First-principles data

We ran r2SCAN+rVV10 on the etch step (*O)3Si(OH) + H2O(g) + H2O(g) → (*O)2Si(OH)2 + *OH + H2O(g) (H2O breaking the Si-O back bond, with a second H2O as the proton's relay) on amorphous SiO2 slab terminated with OH at an areal density of 4.1 nm⁻² (at the Si that starts bonded to O at 1.60, O at 1.63, O at 1.64 and O at 1.64 Å, whose 1.64 Å bond breaks, 1.45 nm² cell) (remark: one patch of a glass that a learned potential made; one site of one small amorphous model; the surface is metastable, as it has a lower form) and found that its highest occupied orbital energy ε_HOMO of the slab relative to E_vac (post-step, any volatile product removed) is -8.18 eV, its slab LUMO energy vs. vacuum after reaction, with any gas-phase product removed is -2.01 eV and its outward dipole difference per cell, μ_final − μ_initial, between the surfaces after and before the step, with any gaseous product desorbed is -0.14 e Å.
When a neutral Sb atom on Si's site in Si(110) covered with adsorbed hydrogen (1.25 nm² cell) is calculated with r2SCAN+rVV10 (remark: its k-points omit Γ, so the gap may be too wide), the highest occupied level of the slab (with Sb in the top atomic layer, without that site's H, relative to vacuum) is -5.05 eV and the lowest unoccupied level of the slab (with Sb in the top atomic layer, without that site's H, relative to vacuum) is -3.56 eV.
When the etch step Br2(g) → 2 Br (each on 1 Si) (Br2 breaking its Br-Br bond) on clean Si(100)-p(2×2) surface with buckled dimers (1.18 nm² cell) is calculated with r2SCAN+rVV10 (remark: its k-points omit Γ, so the gap may be too wide), the highest occupied level of the slab relative to the vacuum level before reaction is -5.35 eV and the lowest unoccupied orbital energy of the initial slab on the absolute vacuum scale is -4.90 eV.
We ran r2SCAN+rVV10 on a full inhibitor layer of (diethylamino)trimethylsilane (bound by SiMe3(NEt2) + H* → SiC3H9* + C4H11N) on a-HfO2 slab with 6.7 surface OH per nm² (1.19 nm² cell, 2.5 molecules per nm²) (remark: one patch of a glass that a learned potential made) and found that its vacuum-aligned highest occupied level of the slab is -5.58 eV and its vacuum-referenced conduction band minimum (CBM) of the slab is -1.20 eV.
We ran r2SCAN+rVV10 on a full inhibitor layer of trimethoxy(propyl)silane (bound by Si(nPr)(OMe)3 + H* → SiC5H13O2* + CH4O) on amorphous Ta2O5 with 4.7 OH per nm² (1.27 nm² cell, 1.6 molecules per nm²) (remark: one patch of a glass that a learned potential made; the slab has a lower form) and found that its vacuum-aligned highest occupied level of the slab is -6.67 eV and its vacuum-referenced conduction band minimum (CBM) of the slab is -2.96 eV.
When bare buckled-dimer Ge(100), p(2×2) cell, following HCl adsorption to 3.1 × 10¹⁴ molecules cm⁻² (1.28 nm² cell) is calculated with r2SCAN+rVV10 (remark: this method missed its lab check on level shifts), the highest occupied energy level of the slab with respect to vacuum is -5.94 eV and the lowest unoccupied state of the slab, referenced to the vacuum level is -4.54 eV.
We ran r2SCAN+rVV10 on the reaction H2O → OH* + H* (dissociative adsorption) on bare amorphous InGaZnO4 (1.16 nm² cell) (remark: one patch of a glass that a learned potential made) and found that its highest occupied level of the slab relative to the vacuum level before the reaction is -7.25 eV, its position of the initial slab's lowest empty electronic state relative to E_vac is -5.33 eV and its out-of-plane dipole moment change per cell from the starting surface to the transition state (outward positive) is 0.33 e Å.
We ran r2SCAN+rVV10 on the etch step (*N)3Si(NH2) + HF(g) + HF(g) → (*N)2SiF(NH2) + *NH + HF(g) (HF breaking the Si-N back bond, with a second HF as the proton's relay) on amorphous Si3N4 with NH2 and NH surface densities of 4.3 and 4.3 nm⁻² (at the Si that starts bonded to N at 1.72, N at 1.75, N at 1.77 and N at 1.77 Å, whose 1.77 Å bond breaks, 1.16 nm² cell) (remark: its edge-sharing tetrahedra may be unusually reactive; one patch of a glass that a learned potential made; one site of one small amorphous model; the surface is metastable, as it has a lower form) and found that its highest occupied orbital energy ε_HOMO of the slab relative to E_vac (post-step, any volatile product removed) is -4.70 eV, its slab LUMO energy vs. vacuum after reaction, with any gas-phase product removed is -0.82 eV and its outward dipole difference per cell, μ_final − μ_initial, between the surfaces after and before the step, with any gaseous product desorbed is -0.14 e Å.
We ran r2SCAN+rVV10 on F-modified alpha-Al2O3(0001) carrying 15.3 bridging F per nm², after each of 0.7 O per nm² was replaced by 2 F (1.37 nm² cell) (remark: a rebuilt layer, which a real surface needn't reach) and found that its highest occupied energy level of the slab with respect to vacuum is -8.66 eV and its lowest unoccupied state of the slab, referenced to the vacuum level is -1.77 eV.
We ran r2SCAN+rVV10 on initially bare anatase TiO2(101), after replacing 1.7 O per nm² by 2 Cl each (1.16 nm² cell) and found that its highest occupied energy level of the slab with respect to vacuum is -8.28 eV and its lowest unoccupied state of the slab, referenced to the vacuum level is -5.80 eV.
We ran r2SCAN+rVV10 on the etch step (*Ge)(*GeH)(*Si)Si(OH) + HF(g) + H2O(g) → (*GeH)(*Si)SiF(OH) + *GeH + H2O(g) (HF breaking the Si-Ge back bond, with H2O as the proton's relay) on dimer-reconstructed (100) face of Si0.5Ge0.5 with OH bound to each dimer's silicon atom and H to its germanium partner, alternating sides along the row (at the Si that starts bonded to O at 1.66, Si at 2.36, Ge at 2.39 and Ge at 2.47 Å, whose 2.39 Å bond breaks, 1.22 nm² cell) (remark: its k-points omit Γ, so the gap may be too wide; one random arrangement of the alloy) and found that its highest occupied level of the slab relative to the vacuum level before reaction is -4.72 eV, its lowest unoccupied orbital energy of the initial slab on the absolute vacuum scale is -3.24 eV and its highest occupied orbital energy ε_HOMO of the slab relative to E_vac (post-step, any volatile product removed) is -4.84 eV.
We ran HSE06//r2SCAN+rVV10 on initially bare wurtzite ZnO(10-10) after substituting 2 F for each of 6.0 O per nm² (1.34 nm² cell) and found that its highest occupied energy level of the slab with respect to vacuum is -8.20 eV and its lowest unoccupied state of the slab, referenced to the vacuum level is -5.55 eV.